DFT results

the reaction Pt(CH3)3(Cp)* → Pt(cyclo[CCHCHCHCH])(CH3)3* + H* on Si-terminated PtSi(011) (axes b < a < c) precovered with 17.7 Pt per nm², 1.58 nm² cell | rev-vdW-DF2 (remark: the surface itself rearranges) | breaking C-H bond distance at the TS: 1.53 Å | imaginary frequency of the transition state (magnitude, rigid slab): 801 cm⁻¹ | net atomic Bader charges summed over the adsorbate in the transition state: 0.21 e | zero-point energy correction to the forward activation energy: -0.17 eV
rhombohedral Bi2Se3, Ar(i) center | r²SCAN+rVV10 with HSE06 band edges (remark: the carriers may be the host's own; a charge may not be stable; a lower state may be missing; the guest may have taken a host atom's site; a further charge may be stable; this method missed its lab check) | highest stable charge q: 2 e
clean C54 TiSi2(001) surface, surface Ti atom (bonded to 8 Si, and to F of the adsorbate; 0.1 Å above the adsorbate-free surface's top heavy atom; one of 3 alike) beside reacted TaF5 (split into F4Ta (on Si and Ti) and F (on Ti)), surface coverage 0.64 nm⁻² | PBEsol ΔSCF on r²SCAN+rVV10 geometries (remark: its lab check passed, but had no case like this; the thin slab distorts; the surface is metastable, as it has a lower form; its calibration, in a metal, may not carry over; other products may be lower) | Ti 2p3/2 core-level binding energy relative to EF (calibrated against one experimental peak): 454.12 eV
restructured pre-fluorinated monoclinic HfO2(-111) carrying F, following adsorption of 1.5 HF molecules per nm², reaction HF(g) → HF(surface, split or whole), A = 1.31 nm² per surface cell | RPBE//r²SCAN+rVV10 (remark: not checked against measurements; a rebuilt layer, which a real surface needn't reach) | ΔEr averaged over coverage from 0 to this value: -1.00 eV | mean energy of reaction for raising the coverage from 0.8 per nm² to this value: -1.55 eV
Ru(0001) surface with a monolayer of hydrogen adsorbed at fcc hollow sites, surface Ru atom (bonded to H and 12 Ru; 2.1 Å below the adsorbate-free surface's top heavy atom; one of 3 alike) beside intact adsorbed SiH3(NMe2), surface coverage 0.99 nm⁻² | r²SCAN on r²SCAN+rVV10 geometries | Bader effective charge of ruthenium in the ground state: 0.04 e | final-state partial charge on Ru from Bader analysis, including the charge of the core hole: -0.26 e
melt-quenched amorphous InGaZnO4 (quench rate 3 K/ps), O atom (neighbours Ga at 1.77 Å (which has 3 O), Ga at 1.83 Å (4 O), Zn at 2.08 Å (5 O); 3.12 Å from the defect) at an O vacancy (charge +2; the missing O was bonded to 1 In, 1 Ga and 1 Zn; nearest metals In at 2.1 Å, Ga at 2.4 Å, Zn at 2.7 Å, Ga at 3.6 Å and Ga at 3.7 Å) | r2SCAN meta-GGA (remark: such values missed their lab check; a learned potential made the glass; includes a lasting rearrangement of the glass) | C_Q (e²qQ/h) of ¹⁷O: 5.97 MHz | asymmetry ηQ of the quadrupole coupling tensor: 0.62
germanium vacancy close to the Ge(001)/Al2O3 interface, site coordinated to 4 Ge in the Ge layer, 3.3 Å below its upper (001) interface with Al2O3 (interface 1) | TASK (remark: one site in one model; not converged with the cell's size; the same calculation in HSE06 missed its lab check) | spacing of the (q/q−1) and (q+1/q) charge transition levels, U_eff = ε(q/q−1) − ε(q+1/q), at q = -3: 0.31 eV
clean Cr2O3(01-12) slab, reaction Cr(HCOO)* + HCOOH(g) → Cr(HCOO)2* + H* (on O) at a top Cr atom (originally bonded to 5 O), A = 1.32 nm² per surface cell | RPBE//r²SCAN+rVV10 (remark: not checked against measurements; a state may be metastable) | ΔE_uptake of the ligand: -0.75 eV
reaction SiHF2(SiH3) + S(O)2(OH)(OOH) → SiHF2(OSiH3) + H2SO4 in aqueous solution, undissociated solutes at 1 mol L⁻¹ in pure water, no explicit solvent molecules | r²SCAN-D4/SMD//B3LYP-D4 (remark: checked against only a few measurements) | ΔG at 25 °C: -556.8 kJ/mol
monoclinic ZrO2 (P21/c), Ge on Zr's site next to La on Zr's site, in its lowest form at each charge | HSE06 hybrid DFT (remark: the pair may not be bound; not checked against measurements) | trace of the relaxation volume tensor for q = -3, EF at the VBM: 25.8 Å³ | relaxation volume in charge state -3 with the Fermi level at the conduction band minimum: 27.5 Å³ | dΔE_f/dε for (001) in-plane biaxial strain (positive in tension), q = -3, εF = 0 at the VBM: -383 meV/% | first derivative of the defect formation energy with respect to tensile strain, [100] uniaxial stress, q = -3, Fermi level pinned at the top of the valence band: -246 meV/%
a-Ga-Zn-O (cation ratio Ga:Zn = 1:2), O atom (neighbours Ga at 1.96 Å (which has 4 O), Zn at 2.02 Å (4 O), Ga at 2.07 Å (4 O), Zn at 2.10 Å (4 O); 2.48 Å from the defect) at an O vacancy (charge +2; the missing O was bonded to 1 Ga and 3 Zn; nearest metals Ga at 2.1 Å, Zn at 2.3 Å, Zn at 2.4 Å, Zn at 2.5 Å and Zn at 3.2 Å) | LAK on r²SCAN geometries (remark: such values missed their lab check; a learned potential made the glass) | C_Q (e²qQ/h) of ¹⁷O: -3.59 MHz | asymmetry ηQ of the quadrupole coupling tensor: 0.24
wurtzite OZn (P63mc), Pt(i) migration, path: the lowest for long-range travel within one plane, charge 0 | r2SCAN meta-GGA (remark: a rival form or path lies close; not checked against measurements) | ΔP_min, lowest principal value of the transition-state elastic dipole tensor less the orientational average of the ground-state one (P > 0 for expansion): -3.1 eV | middle eigenvalue of ΔP = P_saddle − ⟨P_ground state⟩, with ⟨ ⟩ the average over orientations (positive for lattice expansion): -0.2 eV | maximum eigenvalue of the elastic dipole difference P_saddle − ⟨Pgs⟩, with ⟨ ⟩ the average over orientations (positive = expansive): 3.1 eV
clean (111) surface of Pt, reaction NMe2* → NMe* + CH3* (ligand's decomposition on a metal; following HNMe2 → NMe2* + H), lateral cell area of 1.07 nm² | r²SCAN+rVV10 (remark: its electronic state is in doubt) | zero-point correction to the activation barrier, from the start of the path: -0.11 eV
SrO-terminated, hydroxylated and reconstructed tetragonal SrTiO3(001) surface with two-Sr-bridging OH and lattice OH, after exchanging 1.7 OH per nm² for F, reaction OH(surface) + 1/2 F2(g) → F(surface) + 1/2 O2(g) + 1/2 H2(g), A = 1.21 nm² per surface cell | HSE06//r²SCAN+rVV10 (remark: not checked against measurements) | ΔEr averaged over coverage from 0 to this value: -1.10 eV
Ti interstitial in hydrogenated amorphous silicon carbonitride (a-SiCN:H, 39 at.% H), average of the lowest-energy sites of the cells | DD-PBE0 on r²SCAN geometries (remark: not checked against measurements; the glass is a bond-switching model; this method may prefer other sites) | triple donor level (3+/2+) above Ev: 0.77 eV | double donor level (2+/1+) above Ev: 1.64 eV
hydrogen at the (001) twist boundary (Σ5) of fcc iridium, interstitial solute, 1.35×10¹⁴ atoms/cm² | r²SCAN + Landauer transport (remark: this method missed its lab check on pure metals' clean boundaries; may not be converged) | segregation-induced change in GB specific resistance: 0.013 fΩ m² | resistance-area product: 0.617 fΩ m² | average reflection probability R: 55.6 % | Landauer–Büttiker conductance per unit area: 0.9005 ×10¹⁵ S/m²
H3PO4-induced splitting of SiF3-OSi(OH)3 (SiO2 model cluster) at its Si–O bond under aqueous conditions, +1 explicit H2O, [etchant] = 1 M, associative route | ωB97M-V/C-PCM//B3LYP-D4 (remark: this method missed its lab check; in ωB97M-V/SMD it lies below a neighboring minimum, so is no barrier from that side) | ΔG(TS3, H transfer) vs. separated reactants at 25 °C: 28.2 kJ/mol
anatase TiO2(001) hydroxylated to 4.7 terminal OH groups/nm², C atom (bonded to 3 H and O; one of 4 alike) of intact adsorbed Hf(OMe)4, surface coverage 0.78 nm⁻² | r²SCAN ΔSCF on r²SCAN+rVV10 geometries (remark: not checked against measurements; the real surface's full reconstruction is left out) | C 1s core-electron binding energy shift (ΔCEBE) from C bonded to 3 H and O in an isolated Hf(OMe)4 molecule: -0.18 eV | initial-state part of the C 1s shift (relative to C bonded to 3 H and O in gaseous Hf(OMe)4): 1.17 eV | final-state (screening) part of the C 1s shift (relative to C bonded to 3 H and O in gaseous Hf(OMe)4): -1.35 eV
α-cristobalite SiO2(101) surface with 4.9 single silanol groups/nm², reaction Mg-O-H* + LaCp3 → Mg-O-La(C5H5)2* + CpH (next cycle's ligand exchange; following O-H* + MgCp2 → O-Mg(C5H5)* + CpH and then O-Mg(C5H5)* + H2O → O-Mg(OH)* + CpH; the grafted Mg is bonded to two O and one OH of the surface), lateral cell size 1.63 nm² | HSE06-D3(BJ)//r²SCAN+rVV10 (remark: the reference surface relaxed to a lower form; the starting fragment isn't quite the equation's) | calculated HOMO–LUMO gap of the thin slab before reaction (including surface states): 6.61 eV | highest occupied orbital energy E_HOMO of the unreacted slab (vacuum level at zero): -7.89 eV | lowest unoccupied energy level of the starting slab with respect to vacuum: -1.28 eV | calculated transition-state bandgap of the thin slab with surface states included: 4.54 eV | calculated thin-slab Eg including surface states after reaction and desorption of any gaseous byproduct: 4.61 eV | top of the slab's occupied states referenced to vacuum after the step once any gaseous product has left: -5.94 eV
amorphous 1:3:6 indium-gallium-zinc oxide, O atom (bonded to 1 Ga and 3 Zn; 3.28 Å from the defect) at an O vacancy holding one H (charge -1; as H on metal; the missing O was bonded to 2 Ga and 2 Zn; nearest metals Zn at 1.8 Å, Zn at 2.2 Å, Ga at 2.7 Å, Ga at 3.1 Å and Ga at 3.4 Å) | LAK on r²SCAN geometries (remark: such values missed their lab check; a learned potential made the glass; it may ionize in a larger cell; metals trap two of the electrons, and in HSE06 such forms are almost never as stable as charge +1) | C_Q (e²qQ/h) of ¹⁷O: 3.27 MHz
reaction Zr(C2H5)CpCl2* + H* → ZrCpCl2* + C2H6* on Al-terminated D023-ZrAl3(110) | harmonic transition-state theory on optB88-vdW//rev-vdW-DF2 (remark: the same calculation in rev-vdW-DF2 missed its lab check on barriers; the barrier may be far too high, as the path may not begin at the reactant's lowest pose; the path may not begin at the reactant's pose) | log10(k_rev/s⁻¹) at 300 °C, per site at unit coverages: -1.1
free-standing wz-GaN(10-10) (bulk space group P6_3mc, thickness of 6 cation layers), p(2×1), clean surfaces, 1 Y on Ga sites per 33 Å², dopants one cation layer below the surface | r²SCAN+rVV10 (remark: not checked against measurements) | mean CN_eff(Y): 3.9 | ⟨d_bond⟩ of Y: 2.233 Å | average net Bader charge per Y atom: 2.00 e | bond-vector change averaged over bonds far from the dopants: 0.01 Å
GaN(0001), with three Cl for every four top Ga atoms, reaction Ga* + Cl* + HBr(g) → GaBr* + HCl(g) at a top Ga atom (originally bonded to 3 N and 2 Cl), 1.05 nm² cell | HSE06-D3(BJ)//r²SCAN+rVV10 (remark: not checked against measurements; the polar slab has an unscreened field) | ΔE_uptake of the ligand: -0.20 eV
4H-CSi, B(C)-Mg(Si) pair, 4H polytype, charge 0, spin 1/2, on the hexagonal site of Si and the quasi-cubic site of C, about C1 symmetry, nucleus: Si with 4 C at 1.86 to 1.88 Å, 1.86 Å from the atom with the most spin | r²SCAN on HSE06 geometries (remark: this charge is never the stable one; the isotropic part lacks core polarization) | ²⁹Si Fermi contact term: 21.1 MHz | anisotropic ²⁹Si hyperfine constant b (A∥ = a + 2b): 0.55 MHz
ZnSe (F-43m) with Br replacing 3.12% of the Se atoms (6.9×10²⁰ cm⁻³), periodic dopants in charge state q = 0, undoped lattice parameters from r2SCAN, w/o SOC | r2SCAN meta-GGA (remark: the same calculation in HSE06 missed its lab check) | optical bandgap increase with EF raised rigidly in the undoped host bands to give the same electron count: 1.286 eV | optical effective mass for the same electron doping modeled by a rigid Fermi-level shift in the undoped host: 0.390 m_0 | unscreened Drude plasma frequency of the pure host with equivalent rigid-band electron doping: 1.56 eV
H-saturated Si(100)-2×1 (two H per dimer, one on each Si), reaction Si-H* + Al(iBu)3 → Si-Al(iBu)2* + isobutane (ligand exchange on a hydrogen-ended surface), lateral cell size 1.18 nm² | HSE06-D3(BJ)//r²SCAN+rVV10 (remark: not checked against measurements; crowded by its periodic images) | barrier height ΔE‡ referenced to the adsorbed reactant state: 0.93 eV | barrier height measured from the separated reactants: -0.08 eV | reverse activation barrier Ea,r with respect to the adsorbed products: 1.45 eV | overall barrier height including desorption, max(Ej − Ei) over all states i and later states j: 0.93 eV
zircon-type HfO4Si, Fe(Hf) center, minimum-energy configuration at every charge state | HSE06 hybrid DFT (remark: the supercell may bias an open shell's anisotropy; not checked against measurements) | dΔE_f/dε for (001) in-plane biaxial strain (positive in tension), q = -2, εF = 0 at the VBM: -49 meV/% | first derivative of the defect formation energy with respect to tensile strain, [100] uniaxial stress, q = -2, Fermi level pinned at the top of the valence band: -24 meV/%
Na-segregated Cu(111)/Ru(0001) coincidence interface, area per solute 0.72 nm², surface cell ratio 13:12, relative rotation 16.1°, residual Ru strain -2.7% / -2.7% | DFT (PBEsol) (remark: the same calculation in r2SCAN missed its lab check; an idealized interface, with no sites tried inside the Ru; the conductor would break within itself first) | change in ideal work of separation per segregant atom, Rice-Wang thermodynamic model, segregant on the Cu fracture surface (negative if embrittling): -2.49 eV
Pca2₁ Hf0.75Zr0.25O2 with 3.12% Mg on cation sites, compensated by vacancies on 1.56% of O sites, no applied stress, one quasirandom Hf23Zr8MgO63 supercell, single-domain homogeneous reversal, Pbcm-mediated, O crossing from one side of the cation planes to the other | r²SCAN+rVV10 | transition-state volume per cation: 32.61 Å³ | calculated VBM–CBM gap (at the transition state): 4.0 eV
amorphous SiOₓ with x = 1.5 (modelled as Si44O66), reaction Si-O + H2 → Si-H + H-O of one molecule with one Si-O bond, at one 1.65 Å bond picked for a low product, with the attacked Si bonded to 2 O and 2 Si, and the leaving O to 2 Si at an angle of 153° to the bond | r²SCAN+rVV10 (remark: barely checked against measurements; the glass is a bond-switching model; probably about 0.2 eV too low, to judge by coupled cluster on molecules) | relative TS energy ΔETS (w.r.t. the gas-phase reactant and guest-free glass): 2.03 eV | activation energy relative to the molecule's lowest-energy state next to the bond: 1.99 eV
a Si vacancy with added 3 H near the interface of SiO2 on the polar faces of 4H-SiC, 0.7 Å into the 4H-SiC from interface 1, the Si face, (0001), of 4H-SiC against SiO2 | TASK (remark: one site in one model; one charge is only metastable; the passivant doesn't stay bonded at the defect; the defect moves or rebonds away from this site; includes a wider rearrangement of the stack; its rebonding leaves an atom further out short of a bond; its depth differs with its charge; the same calculation in HSE06 missed its lab check) | Fermi level above the 4H-SiC VBM at which charge states +5 and +4 have equal formation energy: -0.52 eV | Fermi level above the 4H-SiC VBM at which charge states +4 and +1 have equal formation energy: -0.97 eV | Fermi level above the 4H-SiC VBM at which charge states +3 and +1 have equal formation energy: -1.88 eV
wurtzite AlN (P63mc), Mg(Al)-Y(Al) pair, charge +1, spin 1, about C1 symmetry, nucleus: Al with 4 N at 1.86 to 1.90 Å, 3.31 Å from the atom with the most spin | PBEsol on HSE06 geometries (remark: the isotropic part lacks core polarization) | ²⁷Al isotropic hyperfine coupling constant: -8.91 MHz | ²⁷Al dipolar hyperfine coupling b (A∥ = a_iso + 2b): 0.22 MHz